First-principles data

PdNi6 in R-3m, (11-20) surface, 3.8 Å film; r2SCAN; density of states within about 0.2 eV of the Fermi level 1.098 states/eV per atom; spin polarisation near the Fermi level -73.35 %; largest spin moment on one atom 0.963 μB
Al2CuNi (110) surface in Fm-3m, d_slab = 10.3 Å; LDA (remark: doubtful); density of states within about 0.2 eV of the Fermi level 0.335 states/eV per atom
CoFeMnTi (110) surface in F-43m, d_slab = 6.1 Å; r2SCAN (remark: doubtful); density of states within about 0.2 eV of the Fermi level 0.678 states/eV per atom; spin polarisation near the Fermi level -38.25 %; largest spin moment on one atom 3.719 μB
Cs4CaF5 in I4/m, (001) surface, 4.5 Å film; GAM (remark: doubtful); density of states within about 0.2 eV of the Fermi level 0.252 states/eV per atom
GeSi3Ti2 (110) surface in Pmm2, d_slab = 6.7 Å; HSE06; density of states within about 0.2 eV of the Fermi level 0.397 states/eV per atom
Mn3Pt (111) surface in Pm-3m, d_slab = 6.2 Å; mBEEF; density of states within about 0.2 eV of the Fermi level 1.122 states/eV per atom; spin polarisation near the Fermi level -29.70 %; largest spin moment on one atom 3.652 μB
Au4Cu3 (100) surface in I4/mmm, d_slab = 4.4 Å; HSE06 (remark: doubtful); density of states within about 0.2 eV of the Fermi level 0.260 states/eV per atom
Al3AuSi2Y3 (10-10) surface in P-62m, d_slab = 12.0 Å; mBEEF; density of states within about 0.2 eV of the Fermi level 0.394 states/eV per atom
CFeLaN in P4/nmm; r2SCAN; density of states within about 0.2 eV of the Fermi level 0.383 states/eV per atom
FeNi5 (010) surface in Cmmm, d_slab = 5.2 Å; LDA (remark: doubtful); density of states within about 0.2 eV of the Fermi level 1.130 states/eV per atom; spin polarisation near the Fermi level -53.04 %
CuLa3Pt (010) surface in C2/m, d_slab = 4.0 Å; HSE06; density of states within about 0.2 eV of the Fermi level 1.116 states/eV per atom
Fe2Ni2PdPt (101) surface in P4/mmm, d_slab = 10.2 Å; r2SCAN+rVV10; density of states within about 0.2 eV of the Fermi level 0.780 states/eV per atom; spin polarisation near the Fermi level -56.72 %; largest spin moment on one atom 3.265 μB
ScAuIn in P-6m2, (11-20) surface, 7.0 Å film; LDA; density of states within about 0.2 eV of the Fermi level 0.826 states/eV per atom
TaRu3Ge2 in P4/mmm, (101) surface, 11.4 Å film; WC; density of states within about 0.2 eV of the Fermi level 0.533 states/eV per atom
Co2InU2 in P4/mbm; LDA; density of states within about 0.2 eV of the Fermi level 1.572 states/eV per atom
BaAu2BiSb in P4/nmm, (100) surface, 7.4 Å film; PBEsol; density of states within about 0.2 eV of the Fermi level 0.398 states/eV per atom